Relaxed structures from a DFT study of In substituting for Al at the Σ5 (310)[001] symmetric tilt grain boundary in θ-CuAl2

They can include metastable forms and reference structures, such as a clean host or a free molecule. Learned potentials proposed many of the starting structures, and made any amorphous part.

A periodic cell (Al111Cu56In), relaxed in r2SCAN with the first 28 atoms held:
168
Lattice="9.5995 0 0 -2.3999 9.4891 0 0 0 26.7024" pbc="T T T"
Cu 1.197 1.057 0
Cu 3.603 1.057 0
Cu 5.996 1.057 0
Cu 8.403 1.057 0
Al 0 3.394 0
Al 4.8 3.394 0
Al 2.4 5.23 0
Al 7.2 5.23 0
Al 0 6.384 0
Al 4.8 6.384 0
Al 2.4 8.301 0
Al 7.2 8.301 0
Al 0 8.804 1.514
Al 4.8 8.804 1.514
Al 2.4 2.554 1.641
Al 7.2 2.554 1.641
Cu -1.173 4.744 1.987
Cu 1.174 4.744 1.987
Cu 3.627 4.744 1.987
Cu 5.973 4.744 1.987
Cu -1.173 4.744 24.716
Cu 1.174 4.744 24.716
Cu 3.627 4.744 24.716
Cu 5.973 4.744 24.716
Al 2.4 2.554 25.062
Al 7.2 2.554 25.062
Al 0 8.804 25.188
Al 4.8 8.804 25.188
Al 0 0.729 2.243
Al 4.8 0.731 2.241
Al 2.399 6.945 2.272
Al 7.199 6.947 2.271
Al -0.005 3.112 3.514
Al 4.797 3.114 3.514
Al -0.003 6.3 3.616
Al 4.797 6.302 3.615
Cu -1.199 8.558 3.786
Cu 1.191 8.562 3.781
Cu 3.602 8.562 3.78
Cu 5.993 8.559 3.786
Al 2.396 1.305 4.07
Al 7.201 1.307 4.071
Al 2.398 4.491 4.21
Al 7.198 4.495 4.214
Al 4.794 0.604 5.432
Al 2.388 6.936 5.359
Al 7.187 6.932 5.38
Al -0.006 0.594 5.452
Cu 1.193 2.826 5.726
Cu 3.591 2.826 5.726
Cu 5.995 2.83 5.729
Cu 8.391 2.826 5.732
Al -0.018 5.067 5.997
Al 4.791 5.068 5.995
Al -0.016 8.291 6.045
Al 4.792 8.29 6.043
Al 2.38 1.197 7.293
Al 7.186 1.193 7.29
Al 2.385 4.396 7.338
Al 7.184 4.399 7.348
Cu -1.223 6.647 7.619
Cu 5.98 6.645 7.62
Cu 1.166 6.654 7.568
Cu 3.592 6.656 7.567
Al 2.377 8.912 7.837
Al 7.177 8.892 7.867
Al -0.012 2.532 7.963
Al 4.78 2.528 7.958
Al -0.063 4.948 9.129
Al 4.808 4.945 9.126
Al -0.065 8.186 9.261
Al 4.811 8.186 9.26
Cu 5.983 0.914 9.548
Cu 1.174 0.915 9.564
Cu 3.566 0.912 9.551
Cu 8.372 0.919 9.561
Al 2.373 3.161 9.738
Al 7.171 3.173 9.738
Al 7.173 6.359 9.843
In 2.375 6.474 9.92
Al -0.038 2.514 11.093
Al 4.779 2.506 11.091
Al 7.171 8.752 11.119
Al 2.369 8.924 11.198
Cu 1.186 4.68 11.417
Cu 3.553 4.671 11.418
Cu 5.995 4.722 11.382
Cu 8.34 4.724 11.379
Al 7.19 0.689 11.85
Al -0.077 6.92 11.754
Al 4.819 6.919 11.752
Al 2.353 0.698 11.856
Al -0.033 1.18 13.377
Al 4.771 1.193 13.405
Al 2.363 3.105 13.393
Al 7.173 3.086 13.367
Al -0.045 4.247 13.384
Al 4.78 4.229 13.387
Al 2.365 6.084 13.395
Al 7.165 6.081 13.382
Cu -1.238 8.43 13.375
Cu 1.167 8.424 13.373
Cu 3.568 8.42 13.373
Cu 5.974 8.429 13.373
Al 2.368 0.674 14.89
Al 7.17 0.668 14.892
Al -0.034 6.926 15.009
Al 4.77 6.927 15.01
Cu 1.192 4.736 15.365
Cu 3.539 4.738 15.363
Cu 5.994 4.742 15.368
Cu 8.338 4.738 15.368
Al -0.033 2.535 15.647
Al 2.365 8.752 15.619
Al 7.167 8.753 15.62
Al 4.769 2.546 15.669
Al 2.37 6.364 16.89
Al 7.171 6.367 16.893
Al 2.364 3.178 16.994
Al 7.169 3.179 16.997
Cu 1.175 0.918 17.156
Cu 3.565 0.919 17.162
Cu 5.974 0.917 17.16
Cu 8.365 0.92 17.159
Al -0.027 8.175 17.447
Al 4.774 8.175 17.447
Al -0.03 4.986 17.591
Al 4.768 4.987 17.591
Al -0.018 2.547 18.745
Al 4.783 2.548 18.747
Al 2.372 8.887 18.833
Al 7.171 8.887 18.831
Cu -1.222 6.656 19.104
Cu 1.175 6.652 19.101
Cu 3.577 6.656 19.102
Cu 5.975 6.652 19.102
Al 2.379 1.196 19.419
Al 7.18 1.196 19.419
Al 2.385 4.409 19.37
Al 7.186 4.41 19.371
Al -0.018 5.072 20.712
Al 4.782 5.072 20.712
Al -0.013 8.287 20.66
Al 4.787 8.286 20.66
Cu 1.192 2.83 20.978
Cu 3.59 2.825 20.977
Cu 5.992 2.83 20.979
Cu 8.39 2.825 20.977
Al -0.004 0.594 21.246
Al 4.796 0.594 21.248
Al 2.385 6.934 21.334
Al 7.185 6.934 21.335
Al 2.398 4.495 22.49
Al 7.198 4.495 22.491
Al 2.393 1.304 22.63
Al 7.194 1.304 22.63
Cu -1.198 8.561 22.918
Cu 1.193 8.562 22.921
Cu 3.602 8.56 22.918
Cu 5.993 8.563 22.92
Al 0 6.303 23.087
Al 4.8 6.303 23.087
Al -0.003 3.116 23.189
Al 4.796 3.115 23.19
Al 2.399 6.946 24.432
Al 7.198 6.946 24.432
Al 0.002 0.727 24.46
Al 4.802 0.727 24.46

A periodic cell (Al111Cu56In), relaxed in r2SCAN with the first 28 atoms held:
168
Lattice="9.5995 0 0 -2.3999 9.4891 0 0 0 26.7024" pbc="T T T"
Cu 1.197 1.057 0
Cu 3.603 1.057 0
Cu 5.996 1.057 0
Cu 8.403 1.057 0
Al 0 3.394 0
Al 4.8 3.394 0
Al 2.4 5.23 0
Al 7.2 5.23 0
Al 0 6.384 0
Al 4.8 6.384 0
Al 2.4 8.301 0
Al 7.2 8.301 0
Al 0 8.804 1.514
Al 4.8 8.804 1.514
Al 2.4 2.554 1.641
Al 7.2 2.554 1.641
Cu -1.173 4.744 1.987
Cu 1.174 4.744 1.987
Cu 3.627 4.744 1.987
Cu 5.973 4.744 1.987
Cu -1.173 4.744 24.716
Cu 1.174 4.744 24.716
Cu 3.627 4.744 24.716
Cu 5.973 4.744 24.716
Al 2.4 2.554 25.062
Al 7.2 2.554 25.062
Al 0 8.804 25.188
Al 4.8 8.804 25.188
Al 0.001 0.729 2.241
Al 4.8 0.728 2.241
Al 2.399 6.946 2.269
Al 7.199 6.947 2.271
Al -0.004 3.113 3.513
Al 4.796 3.113 3.51
Al -0.002 6.303 3.611
Al 4.797 6.305 3.611
Cu -1.198 8.561 3.783
Cu 1.192 8.561 3.782
Cu 3.6 8.561 3.781
Cu 5.992 8.563 3.782
Al 2.397 1.303 4.072
Al 7.2 1.304 4.07
Al 2.398 4.491 4.21
Al 7.198 4.494 4.21
Al 2.388 6.932 5.364
Al 7.186 6.935 5.364
Al -0.007 0.592 5.455
Al 4.794 0.592 5.452
Cu 1.193 2.826 5.725
Cu 3.59 2.823 5.723
Cu 5.994 2.827 5.72
Cu 8.391 2.826 5.726
Al -0.013 5.069 5.989
Al 4.785 5.07 5.986
Al -0.012 8.286 6.039
Al 4.787 8.286 6.038
Al 2.376 1.193 7.286
Al 7.192 1.192 7.285
Al 2.382 4.401 7.337
Al 7.185 4.407 7.332
Cu 1.177 6.647 7.593
Cu -1.221 6.652 7.591
Cu 3.579 6.651 7.594
Cu 5.977 6.652 7.593
Al 4.784 2.527 7.945
Al 2.378 8.882 7.862
Al 7.176 8.891 7.873
Al -0.015 2.546 7.965
Al -0.028 4.989 9.115
Al 4.772 4.978 9.085
Al -0.031 8.175 9.23
Al 4.776 8.184 9.235
Cu 3.562 0.898 9.541
Cu 5.986 0.905 9.535
Cu 1.172 0.917 9.56
Cu 8.377 0.925 9.555
Al 2.359 3.169 9.72
Al 7.185 3.173 9.713
Al 2.368 6.383 9.803
Al 7.181 6.381 9.801
Al 4.773 2.511 10.966
Al -0.031 2.536 11.136
Al 7.173 8.744 11.098
Al 2.371 8.751 11.099
Cu 1.202 4.738 11.337
Cu 8.335 4.732 11.335
Cu 3.544 4.773 11.286
Cu 5.994 4.775 11.281
Al -0.027 6.968 11.659
Al 4.769 6.952 11.66
Al 2.367 0.686 11.836
Al 7.181 0.654 11.822
Al -0.035 1.102 13.355
Al 4.791 1.117 13.354
Al 7.463 3.05 13.357
Al 2.081 3.074 13.361
In 4.773 3.956 13.353
Al -0.036 4.683 13.354
Al 2.402 6.1 13.351
Al 7.127 6.093 13.35
Cu -1.229 8.406 13.354
Cu 1.168 8.428 13.353
Cu 3.57 8.395 13.353
Cu 5.971 8.383 13.352
Al 2.365 0.682 14.873
Al 7.179 0.651 14.885
Al -0.03 6.966 15.048
Al 4.767 6.951 15.045
Cu 1.199 4.739 15.371
Cu 8.331 4.734 15.371
Cu 3.54 4.774 15.42
Cu 5.99 4.777 15.426
Al -0.033 2.537 15.572
Al 7.168 8.747 15.609
Al 2.368 8.753 15.608
Al 4.768 2.512 15.741
Al 2.364 6.382 16.905
Al 7.176 6.381 16.906
Al 2.353 3.169 16.988
Al 7.179 3.171 16.994
Cu 1.168 0.917 17.144
Cu 3.557 0.899 17.167
Cu 5.982 0.905 17.169
Cu 8.373 0.926 17.152
Al -0.031 8.177 17.478
Al 4.777 8.185 17.471
Al -0.031 4.989 17.592
Al 4.768 4.977 17.622
Al -0.017 2.548 18.739
Al 4.782 2.528 18.76
Al 2.374 8.882 18.844
Al 7.169 8.89 18.834
Cu 1.174 6.647 19.114
Cu -1.224 6.654 19.116
Cu 3.577 6.652 19.112
Cu 5.975 6.651 19.112
Al 2.372 1.192 19.42
Al 7.188 1.192 19.421
Al 2.383 4.403 19.368
Al 7.185 4.406 19.371
Al -0.018 5.069 20.718
Al 4.781 5.069 20.718
Al -0.014 8.286 20.665
Al 4.787 8.286 20.666
Cu 1.192 2.827 20.978
Cu 3.589 2.822 20.98
Cu 5.993 2.828 20.983
Cu 8.389 2.825 20.978
Al -0.006 0.593 21.249
Al 4.796 0.593 21.251
Al 2.386 6.932 21.341
Al 7.183 6.934 21.342
Al 2.398 4.491 22.492
Al 7.198 4.493 22.492
Al 2.393 1.301 22.63
Al 7.195 1.303 22.633
Cu -1.198 8.561 22.92
Cu 1.193 8.562 22.923
Cu 3.601 8.56 22.922
Cu 5.993 8.563 22.924
Al 0 6.304 23.092
Al 4.8 6.305 23.09
Al -0.004 3.116 23.19
Al 4.796 3.115 23.192
Al 2.398 6.945 24.434
Al 7.199 6.946 24.433
Al 0.002 0.727 24.461
Al 4.802 0.726 24.461

A periodic cell (Al111Cu56In), relaxed in r2SCAN with the first 28 atoms held:
168
Lattice="9.5995 0 0 -2.3999 9.4891 0 0 0 26.7024" pbc="T T T"
Cu 1.197 1.057 0
Cu 3.603 1.057 0
Cu 5.996 1.057 0
Cu 8.403 1.057 0
Al 0 3.394 0
Al 4.8 3.394 0
Al 2.4 5.23 0
Al 7.2 5.23 0
Al 0 6.384 0
Al 4.8 6.384 0
Al 2.4 8.301 0
Al 7.2 8.301 0
Al 0 8.804 1.514
Al 4.8 8.804 1.514
Al 2.4 2.554 1.641
Al 7.2 2.554 1.641
Cu -1.173 4.744 1.987
Cu 1.174 4.744 1.987
Cu 3.627 4.744 1.987
Cu 5.973 4.744 1.987
Cu -1.173 4.744 24.716
Cu 1.174 4.744 24.716
Cu 3.627 4.744 24.716
Cu 5.973 4.744 24.716
Al 2.4 2.554 25.062
Al 7.2 2.554 25.062
Al 0 8.804 25.188
Al 4.8 8.804 25.188
Al 0.001 0.73 2.242
Al 4.801 0.73 2.243
Al 2.399 6.947 2.272
Al 7.199 6.947 2.272
Al -0.004 3.115 3.514
Al 4.795 3.115 3.516
Al -0.003 6.304 3.613
Al 4.797 6.304 3.614
Cu -1.199 8.562 3.784
Cu 1.193 8.563 3.786
Cu 3.601 8.562 3.786
Cu 5.992 8.563 3.785
Al 2.399 1.307 4.075
Al 7.196 1.307 4.074
Al 2.397 4.495 4.212
Al 7.197 4.495 4.213
Al 2.387 6.935 5.37
Al 7.186 6.936 5.37
Al -0.007 0.594 5.455
Al 4.794 0.593 5.461
Cu 1.193 2.829 5.726
Cu 3.59 2.829 5.732
Cu 5.992 2.83 5.729
Cu 8.39 2.826 5.726
Al -0.015 5.072 5.993
Al 4.785 5.074 5.992
Al -0.013 8.289 6.045
Al 4.787 8.287 6.045
Al 2.383 1.198 7.292
Al 7.181 1.197 7.291
Al 2.38 4.409 7.339
Al 7.186 4.409 7.336
Cu -1.221 6.655 7.599
Cu 1.176 6.655 7.6
Cu 3.579 6.654 7.602
Cu 5.976 6.65 7.603
Al 2.376 8.889 7.883
Al 7.174 8.887 7.871
Al 4.783 2.547 7.96
Al -0.018 2.551 7.96
Al -0.031 4.989 9.118
Al 4.773 4.995 9.123
Al -0.033 8.177 9.248
Al 4.774 8.179 9.252
Cu 1.17 0.921 9.545
Cu 8.373 0.925 9.543
Cu 3.564 0.916 9.563
Cu 5.98 0.918 9.561
Al 2.348 3.184 9.72
Al 7.192 3.186 9.717
Al 2.372 6.354 9.806
Al 7.173 6.364 9.811
Al 4.771 2.622 10.926
Al -0.032 2.534 11.107
Al 2.367 8.72 11.083
Al 7.168 8.733 11.089
Cu 1.194 4.743 11.345
Cu 8.339 4.74 11.344
Cu 3.538 4.754 11.363
Cu 5.998 4.757 11.365
Al -0.035 6.948 11.684
Al 4.771 6.944 11.685
Al 2.319 0.645 11.806
Al 7.221 0.64 11.801
Al -0.036 1.167 13.354
In 4.773 1.303 13.355
Al 2.267 3.139 13.356
Al 7.265 3.139 13.356
Al 4.764 4.265 13.354
Al -0.035 4.463 13.354
Al 2.379 6.096 13.351
Al 7.149 6.103 13.352
Cu -1.239 8.419 13.353
Cu 1.164 8.394 13.352
Cu 3.567 8.385 13.354
Cu 5.971 8.415 13.352
Al 2.316 0.643 14.901
Al 7.218 0.634 14.906
Al -0.038 6.948 15.022
Al 4.77 6.944 15.021
Cu 3.534 4.758 15.343
Cu 5.994 4.758 15.343
Cu 1.192 4.745 15.363
Cu 8.336 4.742 15.361
Al -0.034 2.537 15.599
Al 2.362 8.723 15.624
Al 7.165 8.735 15.617
Al 4.766 2.624 15.781
Al 2.368 6.354 16.902
Al 7.169 6.363 16.896
Al 2.343 3.185 16.988
Al 7.187 3.186 16.99
Cu 3.56 0.918 17.143
Cu 5.976 0.918 17.142
Cu 1.166 0.921 17.159
Cu 8.37 0.925 17.162
Al -0.032 8.18 17.458
Al 4.776 8.181 17.455
Al -0.035 4.99 17.588
Al 4.769 4.996 17.585
Al 4.781 2.549 18.744
Al -0.02 2.552 18.743
Al 2.371 8.89 18.823
Al 7.169 8.888 18.835
Cu -1.224 6.657 19.107
Cu 1.173 6.654 19.106
Cu 3.576 6.656 19.104
Cu 5.973 6.65 19.103
Al 2.379 1.197 19.413
Al 7.178 1.197 19.414
Al 2.381 4.411 19.366
Al 7.185 4.41 19.368
Al -0.02 5.073 20.712
Al 4.781 5.074 20.713
Al -0.014 8.29 20.66
Al 4.786 8.288 20.659
Cu 1.191 2.831 20.976
Cu 3.588 2.827 20.971
Cu 5.991 2.831 20.975
Cu 8.388 2.826 20.977
Al -0.006 0.596 21.248
Al 4.795 0.593 21.242
Al 2.384 6.934 21.336
Al 7.183 6.935 21.336
Al 2.397 4.495 22.49
Al 7.197 4.495 22.49
Al 2.393 1.305 22.627
Al 7.191 1.305 22.628
Cu -1.198 8.562 22.918
Cu 1.193 8.564 22.92
Cu 3.601 8.562 22.917
Cu 5.992 8.564 22.92
Al 0 6.304 23.088
Al 4.8 6.304 23.087
Al -0.004 3.118 23.188
Al 4.795 3.118 23.186
Al 2.398 6.946 24.432
Al 7.198 6.946 24.431
Al 0.002 0.728 24.459
Al 4.802 0.728 24.459

A slab (Al111Cu56In), relaxed in r2SCAN with the first 28 atoms held:
168
Lattice="9.5995 0 0 -2.3999 9.4891 0 0 0 38.23" pbc="T T F"
Cu -1.171 4.779 16.171
Cu 1.175 4.779 16.171
Cu 3.628 4.779 16.171
Cu 5.974 4.779 16.171
Al 2.402 2.585 16.505
Al 7.201 2.585 16.505
Al 0.002 8.845 16.641
Al 4.801 8.845 16.641
Al 0.002 6.408 18.136
Al 4.801 6.408 18.136
Cu 1.198 1.093 18.152
Cu 3.605 1.093 18.152
Cu 5.998 1.093 18.152
Cu 8.405 1.093 18.152
Al 0.002 3.423 18.158
Al 4.801 3.423 18.158
Al 2.402 5.254 18.166
Al 7.201 5.254 18.166
Al 2.402 8.339 18.163
Al 7.201 8.339 18.163
Al 0.002 8.835 19.67
Al 4.801 8.835 19.67
Al 2.402 2.576 19.808
Al 7.201 2.576 19.808
Cu -1.171 4.767 20.154
Cu 1.176 4.767 20.154
Cu 3.628 4.767 20.154
Cu 5.975 4.767 20.154
Al 2.411 0.141 6.517
Al 7.211 0.141 6.517
Al 0.008 6.916 6.588
Al 4.809 6.916 6.589
Cu -1.178 4.748 6.791
Cu 1.202 4.749 6.789
Cu 3.622 4.748 6.791
Cu 6.002 4.749 6.789
Al 2.413 8.762 7.138
Al 7.212 8.762 7.138
Al 0.011 2.616 7.182
Al 4.811 2.617 7.183
Al 2.409 3.214 8.347
Al 7.209 3.214 8.347
Al 2.413 6.342 8.286
Al 7.213 6.342 8.287
Cu 1.214 0.978 8.627
Cu 3.604 0.978 8.627
Cu 6.014 0.978 8.627
Cu 8.404 0.978 8.627
Al 0.016 5.065 9.021
Al 4.816 5.065 9.022
Al 0.011 8.246 8.975
Al 4.811 8.247 8.975
Al 0.005 2.603 10.166
Al 4.804 2.603 10.166
Al 2.41 8.93 10.276
Al 7.211 8.93 10.276
Cu -1.19 6.697 10.546
Cu 1.217 6.698 10.547
Cu 3.61 6.697 10.546
Cu 6.016 6.698 10.547
Al 2.412 4.451 10.758
Al 7.212 4.451 10.758
Al 2.406 1.225 10.88
Al 7.206 1.225 10.879
Al 0.007 5.128 12.143
Al 4.807 5.127 12.142
Al 0.008 8.323 12.115
Al 4.808 8.324 12.114
Cu 1.205 2.885 12.4
Cu 3.602 2.886 12.403
Cu 6.006 2.885 12.399
Cu 8.402 2.885 12.403
Al 0.004 0.637 12.688
Al 4.804 0.637 12.688
Al 2.411 6.974 12.777
Al 7.212 6.974 12.778
Al 2.399 4.54 13.942
Al 7.2 4.54 13.943
Al 2.403 1.351 14.065
Al 7.202 1.351 14.065
Cu -1.194 8.602 14.369
Cu 1.201 8.6 14.367
Cu 3.606 8.602 14.369
Cu 6 8.6 14.367
Al 0.002 6.339 14.54
Al 4.802 6.338 14.54
Al 0.003 3.155 14.628
Al 4.803 3.156 14.627
Al -0.001 0.77 15.909
Al 4.799 0.77 15.909
Al 2.401 6.984 15.892
Al 7.201 6.984 15.893
Al 0.001 0.751 20.406
Al 4.8 0.75 20.407
Al 2.4 6.973 20.435
Al 7.202 6.973 20.435
Al 0.006 3.14 21.68
Al 4.805 3.139 21.678
Al 0.002 6.322 21.792
Al 4.801 6.322 21.79
Cu -1.193 8.584 21.954
Cu 1.2 8.583 21.958
Cu 3.606 8.584 21.951
Cu 5.999 8.584 21.953
Al 2.404 1.328 22.247
Al 7.204 1.328 22.248
Al 2.402 4.53 22.384
Al 7.202 4.531 22.382
Al 0.005 0.617 23.631
Al 4.807 0.616 23.638
Al 2.409 6.959 23.562
Al 7.211 6.959 23.559
Cu 1.207 2.858 23.901
Cu 3.604 2.861 23.895
Cu 6.009 2.86 23.894
Cu 8.406 2.864 23.897
Al 0.009 5.112 24.181
Al 4.807 5.108 24.179
Al 0.005 8.301 24.218
Al 4.805 8.309 24.212
Al 2.415 1.215 25.447
Al 7.207 1.218 25.446
Al 2.409 4.433 25.528
Al 7.209 4.433 25.528
Cu -1.184 6.677 25.814
Cu 1.21 6.681 25.817
Cu 3.61 6.69 25.803
Cu 6.013 6.687 25.793
Al 0.01 2.595 26.132
Al 4.808 2.587 26.125
Al 2.407 8.925 26.068
Al 7.218 8.92 26.055
Al 0.017 5.012 27.345
Al 4.812 5.015 27.287
Al 4.814 8.238 27.44
Al 0.018 8.217 27.488
Cu 1.222 0.967 27.688
Cu 3.609 0.979 27.707
Cu 6.014 0.984 27.708
Cu 8.407 0.973 27.684
Al 2.404 3.202 27.926
Al 7.215 3.201 27.93
Al 7.217 6.378 28.04
Al 2.403 6.399 28.056
Al 2.422 8.841 29.221
Al 7.211 8.822 29.195
Al 0.011 2.499 29.268
Al 4.808 2.525 29.319
Cu 6.005 4.748 29.499
Cu 3.616 4.752 29.497
Cu -1.189 4.723 29.592
Cu 1.211 4.725 29.593
Al 4.81 6.973 29.828
Al 0.01 6.917 29.909
Al 2.419 0.63 29.978
Al 7.215 0.664 29.974
Al 2.493 3.114 31.108
Al 7.13 3.137 31.127
Al 7.159 6.281 31.138
Al 2.464 6.252 31.163
Cu 1.233 8.44 31.418
Cu -1.2 8.456 31.417
Cu 3.605 8.468 31.412
Cu 6.019 8.487 31.408
Al 0.035 1.148 31.642
Al 0.018 3.855 31.702
Al 4.807 4.43 31.744
In 4.811 1.324 32.126

A slab (Al111Cu56In), relaxed in r2SCAN with the first 28 atoms held:
168
Lattice="9.5995 0 0 -2.3999 9.4891 0 0 0 38.23" pbc="T T F"
Cu -1.171 4.779 16.171
Cu 1.175 4.779 16.171
Cu 3.628 4.779 16.171
Cu 5.974 4.779 16.171
Al 2.402 2.585 16.505
Al 7.201 2.585 16.505
Al 0.002 8.845 16.641
Al 4.801 8.845 16.641
Al 0.002 6.408 18.136
Al 4.801 6.408 18.136
Cu 1.198 1.093 18.152
Cu 3.605 1.093 18.152
Cu 5.998 1.093 18.152
Cu 8.405 1.093 18.152
Al 0.002 3.423 18.158
Al 4.801 3.423 18.158
Al 2.402 5.254 18.166
Al 7.201 5.254 18.166
Al 2.402 8.339 18.163
Al 7.201 8.339 18.163
Al 0.002 8.835 19.67
Al 4.801 8.835 19.67
Al 2.402 2.576 19.808
Al 7.201 2.576 19.808
Cu -1.171 4.767 20.154
Cu 1.176 4.767 20.154
Cu 3.628 4.767 20.154
Cu 5.975 4.767 20.154
Al 2.412 0.141 6.517
Al 7.212 0.14 6.518
Al 0.01 6.915 6.589
Al 4.81 6.915 6.591
Cu -1.178 4.747 6.791
Cu 1.202 4.748 6.789
Cu 3.622 4.747 6.792
Cu 6.002 4.748 6.789
Al 2.413 8.761 7.14
Al 7.213 8.762 7.139
Al 0.012 2.616 7.183
Al 4.811 2.616 7.183
Al 2.409 3.213 8.348
Al 7.209 3.213 8.347
Al 2.414 6.341 8.287
Al 7.214 6.341 8.287
Cu 1.215 0.978 8.627
Cu 3.605 0.978 8.627
Cu 6.014 0.978 8.627
Cu 8.405 0.978 8.627
Al 0.017 5.064 9.021
Al 4.817 5.064 9.022
Al 0.012 8.246 8.976
Al 4.811 8.247 8.976
Al 0.005 2.603 10.166
Al 4.804 2.602 10.166
Al 2.411 8.93 10.276
Al 7.211 8.93 10.276
Cu -1.189 6.696 10.546
Cu 1.217 6.697 10.547
Cu 3.61 6.696 10.546
Cu 6.017 6.697 10.547
Al 7.212 4.45 10.758
Al 2.412 4.45 10.758
Al 2.406 1.224 10.88
Al 7.206 1.224 10.88
Al 0.008 5.127 12.143
Al 4.807 5.127 12.143
Al 0.008 8.323 12.115
Al 4.808 8.323 12.114
Cu 1.205 2.885 12.4
Cu 3.602 2.885 12.403
Cu 6.006 2.884 12.4
Cu 8.402 2.885 12.403
Al 0.004 0.637 12.688
Al 4.804 0.637 12.688
Al 2.412 6.974 12.777
Al 7.212 6.974 12.778
Al 2.399 4.54 13.942
Al 7.2 4.539 13.942
Al 2.403 1.351 14.065
Al 7.202 1.35 14.065
Cu -1.194 8.602 14.369
Cu 1.201 8.6 14.368
Cu 3.606 8.601 14.369
Cu 6.001 8.599 14.367
Al 0.002 6.338 14.539
Al 4.802 6.338 14.54
Al 0.003 3.155 14.627
Al 4.803 3.155 14.627
Al -0.001 0.77 15.909
Al 4.799 0.77 15.909
Al 2.402 6.984 15.893
Al 7.201 6.984 15.893
Al 0.001 0.75 20.406
Al 4.801 0.75 20.407
Al 2.399 6.972 20.433
Al 7.202 6.972 20.435
Al 0.005 3.139 21.679
Al 4.804 3.14 21.68
Al 0.001 6.322 21.79
Al 4.801 6.321 21.791
Cu 3.607 8.581 21.949
Cu -1.193 8.583 21.954
Cu 1.199 8.582 21.956
Cu 5.999 8.582 21.953
Al 2.403 1.328 22.247
Al 7.203 1.326 22.248
Al 2.401 4.532 22.385
Al 7.202 4.529 22.381
Al 0.005 0.615 23.635
Al 4.805 0.615 23.631
Al 2.408 6.959 23.566
Al 7.211 6.953 23.559
Cu 1.206 2.859 23.9
Cu 3.603 2.861 23.896
Cu 6.007 2.859 23.895
Cu 8.404 2.862 23.896
Al 0.007 5.109 24.181
Al 4.805 5.105 24.18
Al 0.004 8.293 24.216
Al 4.806 8.3 24.21
Al 2.408 1.208 25.434
Al 7.21 1.211 25.433
Al 2.409 4.428 25.537
Al 7.206 4.425 25.534
Cu -1.186 6.669 25.815
Cu 1.208 6.674 25.821
Cu 3.609 6.682 25.807
Cu 6.011 6.677 25.795
Al 0.008 2.595 26.132
Al 4.807 2.593 26.124
Al 2.405 8.915 26.054
Al 7.215 8.911 26.057
Al 4.81 5.015 27.312
Al 0.014 5.009 27.355
Al 4.812 8.233 27.437
Al 0.015 8.211 27.485
Cu 1.22 0.965 27.682
Cu 3.605 0.973 27.681
Cu 6.012 0.977 27.68
Cu 8.404 0.971 27.677
Al 2.403 3.204 27.94
Al 7.211 3.202 27.942
Al 7.213 6.369 28.042
Al 2.403 6.387 28.058
Al 2.417 8.844 29.212
Al 7.207 8.813 29.189
Al 0.008 2.502 29.257
Al 4.807 2.544 29.275
Cu 6.001 4.746 29.529
Cu 3.616 4.75 29.532
Cu -1.19 4.725 29.606
Cu 1.209 4.726 29.61
Al 4.806 6.979 29.827
Al 0.01 6.934 29.909
Al 2.412 0.615 29.955
Al 7.208 0.634 29.951
Al 2.489 3.064 31.081
Al 7.136 3.073 31.088
Al 2.444 6.325 31.098
Al 7.171 6.318 31.097
Cu -1.206 8.473 31.419
Cu 1.226 8.487 31.43
Cu 3.598 8.506 31.427
Cu 6.013 8.489 31.413
Al 0.012 1.151 31.63
Al 4.796 1.21 31.658
Al 0.014 3.835 31.703
In 4.81 4.415 32.157
